First-principles data

We ran r²SCAN on hexagonal InN (space group P6_3mc) (WZ, [0001] tension, other σij = 0) and found that its d(In–N) of the most stretched bond at tensile strain ε = 12.5% is 2.338 Å, its d(In–N) of the most stretched bond at tensile strain ε = 15% is 2.412 Å, its d(In–N) of the most stretched bond at tensile strain ε = 16.3% is 2.467 Å, its d(In–N) of the most stretched bond at tensile strain ε = 16.9% is 2.491 Å, its d(In–N) of the most stretched bond at tensile strain ε = 17.5% is 2.518 Å and its d(In–N) of the most stretched bond at tensile strain ε = 18.1% is 2.547 Å. We ran DD-RSH-CAM on Bi on Al's site in MgAl2O4 spinel (space group Fd-3m) (remark: spin-orbit coupling matters here, and is left out; the host's gap may be too wide) and found that its trap level Et − Ev (0/2−) is 7.59 eV, its trap depth Ec − Et (0/2−) is 1.65 eV, its trap level Et − Ev (2−/3−) is 8.05 eV, its trap depth Ec − Et (2−/3−) is 1.18 eV, its trap level Et − Ev (3−/4−) is 8.90 eV and its trap depth Ec − Et (3−/4−) is 0.34 eV. We ran binary-encounter-Bethe (BEB) theory on G0W0 levels//ωB97X-D3(BJ) on gaseous GeCl3(OCH2CF3) (name: trichloro(2,2,2-trifluoroethoxy)germane) (remark: not checked against measurements) and found that its electron energy at the ionization cross section maximum is 85 eV. When Zn impurity in tetragonal IrO2 (space group P4_2/mnm) (chemical potentials bounded by the elemental phases or spontaneous vacancy formation, competing compounds not considered) is calculated with r²SCAN (remark: this method missed its lab check; this route is in doubt), the activation energy for Ir-vacancy-mediated diffusion at equilibrium under Ir-rich conditions, referenced to the most stable site is 8.09 eV and the equilibrium Ea for Ir-vacancy-assisted diffusion from the ground-state site, O-rich is 5.23 eV.